First-principles data

[MACE-MPA-0 (machine-learned potential)] cubic V6IrRh (space group Pm-3): mean atomic volume = 13 Å3/atom